First-principles data

Calculations on the (001) surface of VPt5Ni6 [Immm] (11.3 Å film) with PBEsol yield a density of states N(E) averaged over approximately E_F ± 0.2 eV of 1.592 states/eV per atom.

Calculations on the monoclinic MoW2Ta3 (100) surface [P2/m] (8.4 Å film) with HSE06 yield an E_vac − E_F of 3.85 eV.

Calculations on Pb substituting for In in tetragonal InZn2Ca2 [P4/mbm] (1 in 6) with HSE06 yield an energy of substitution of -0.12 eV.

Calculations on orthorhombic Pd6Sc3Lu2Y [Immm] with r²SCAN yield a bulk modulus B_0 of 112 GPa.

Calculations on Ga substituting for Si (site 3 of 5) in monoclinic Si5C [P2/m] (1 in 20) with LDA yield a density of states N(E) averaged over approximately E_F ± 0.4 eV of 0.165 states/eV per atom.

Calculations on a neutral Se vacancy (site 2 of 2) in monoclinic ZnCd2S2Se [Cm] (24-atom cell, from the pure elements) with r2SCAN+rVV10 (remark: doubtful: it includes the strain energy of another functional's geometry) yield a formation energy E_f of 2.81 eV.

Calculations on Si substituting for Ge in monoclinic ZrGeO4 [C2/c] (1 in 4) with SG4 yield an energy of substitution of -2.94 eV.

Calculations on Mn substituting for Mo (next to 9 Ge) in monoclinic Mo3TaGe7Si [Pm] (1 in 6) with r²SCAN yield a density of states N(E) averaged over approximately E_F ± 0.4 eV of 0.214 states/eV per atom.

With SCAN0, we obtain for cubic MgTeO4 [F-43m] a calculated electronic band gap of 5.85 eV.

With HSE06, we obtain for a neutral La vacancy (site 3 of 4) in La4YLuO9 [Cm] (30-atom cell, from the pure elements) a formation energy E_f of 13.20 eV.

Calculations on the tetragonal GdKTe4 (100) surface [P4/nbm] (13.5 Å film) with r²SCAN yield an electron affinity (EA) of 3.81 eV.

Calculations on the tetragonal Pd2Nb (100) surface [I4/mmm] (6.7 Å film) with mBEEF yield a density of states N(E) averaged over approximately E_F ± 0.2 eV of 1.126 states/eV per atom.